Simulation summary

r2SCAN+rVV10 predicts that silver aluminum sulfide(112) surface (P-4m2, No. 115) has a surface formation energy of 0.65 J m-2.

r2SCAN+rVV10 gives GeNb3S6 (R-3c, No. 167) a formation energy per atom of -1.14 eV/atom.

r2SCAN+rVV10 gives Ga5O6N (C2/m, No. 12) a K0 of 161 GPa.

r2SCAN+rVV10 gives the (001) surface of Ba2HfS6 (P21) a surface formation energy of 0.16 J m-2.

DFT (r2SCAN) gives Sn2Ni20GeB6(110) surface (Fm-3m, No. 225) (no spin) a surface formation energy of 2.11 J m-2.

r2SCAN+rVV10 gives SnYF7 (P2_1, No. 4) an electron density-of-states effective mass of 0.80 m0, a hole DOS mass of 16.01 m0, a closest approach in energy of the next band to the lowest conduction band in the vicinity of the CBM of 0.85 eV, an electron effective mass in the lightest direction of 0.78 m0, a heaviest principal electron mass of 0.90 m0 and a magnitude of the exchange splitting of the conduction band edge of 0.00 eV.

DFT (r2SCAN) gives Mg2Ca2SeS3 (P2/c, No. 13) an atomic volume of 21.1 Å³ per atom.

r2SCAN+rVV10 predicts that Pr2SeS2 (Pnma) has a K0 of 78 GPa.

the study of doping limits (r2SCAN, against HSE06's band edges) predicts that Li2Ag2Zn2GeSiO8 (P-4) has a CBM energy minus n-type Fermi-level pinning energy of 1.00 eV, a p-type Fermi level limit above Ev of 0.64 eV and a min(n-type doping limit below CBM, p-type doping limit above VBM) of 0.64 eV.

r2SCAN+rVV10 gives In5Ge4Se14 (C2/m, No. 12) a ρ_calc of 5.55 g cm⁻³, an energy above the convex hull of competing phases of 33 meV atom⁻¹, an atomisation energy per atom of 3.42 eV/atom and a density of states at the Fermi level of 0.41 per eV per atom.

r2SCAN+rVV10 gives BiRhSb (P2_1/c, No. 14) a ρ_calc of 10.35 g cm⁻³, an energy above the convex hull of competing phases of -10 meV atom⁻¹, an atomisation energy per atom of 4.10 eV/atom and a density of states at the Fermi level of 0.09 per eV per atom.

DFT (r2SCAN) gives perovskite CdVO3 (Pnma) a formation energy per atom of -2.08 eV/atom.

r2SCAN+U+rVV10 predicts that Cu5CdSi8O24H4 (P-1, No. 2) (remark: the magnetic order is undecided) has a ferromagnetic stabilization energy relative to the lowest competing magnetic order of -9 meV per magnetic atom.

DFT (r2SCAN) gives Hf5Si4 (P4_12_12, No. 92) a net magnetization of 0.00 Bohr magnetons per atom.

DFT (r2SCAN) gives ZnSc3C(110) surface (Pm-3m, No. 221) a vacuum work function of 2.68 eV.

r2SCAN+rVV10 gives CaHf2SnS6 (P21/m) a shear modulus μ of 27 GPa and a tensile modulus of 67 GPa.

DFT (r2SCAN) predicts that the (100) surface of AgScCl4 (Cmmm) has a surface formation energy of 0.06 J m-2.

DFT (r2SCAN) predicts that the (101) surface of SrRhGe3 (Cmmm) has a vacuum work function of 3.59 eV.

DFT (r2SCAN) gives In10Ca9Si12O48 (F222, No. 22) a formation energy per atom of -2.78 eV/atom.

hybrid DFT (HSE06) predicts that Al5AgS8 (R-3m, No. 166) has a theoretical lowest direct bandgap of 2.13 eV and a theoretical SOC-corrected band gap of 2.11 eV.

DFT (PBEsol) gives Ca15PbHfO48Se15 (P1, No. 1) a formation energy per atom of -1.96 eV/atom.

r2SCAN+rVV10 gives AgCs3Te (Pnma, No. 62) a formation energy per atom of -0.64 eV/atom.

a learned potential, on slabs that it relaxed and DFT didn't predicts that Cd2GaTaN4 (I-42m) (face: (0 0 1)) has an average surface energy of the equilibrium crystal shape from slabs relaxed with a machine-learned potential rather than DFT of 1.82 J m-2, a percentage area of the dominant form in the equilibrium habit, from slabs optimised with a machine-learned interatomic potential and not DFT of 42 %, a Wulff shape flatness (MLIP-relaxed slabs, no DFT relaxation) of 1, an equilibrium morphology elongation (slabs optimised with an ML potential, not with DFT) of 1.05, a Wulff particle sphericity Ψ (surface slabs relaxed by a machine-learning force field, not DFT) of 0.95 and an area fraction of {001} facets in the Wulff shape (MLIP-relaxed slabs, no DFT relaxation) of 7 %.

HSE06, as a correction to r2SCAN+rVV10 gives Cu2LuDyO4(10-14) surface (R-3m, No. 166) (against: GaAs) (remark: 4f levels left out) an ionization energy (HSE06) of 5.36 eV and a HSE06 electron affinity of 1.40 eV.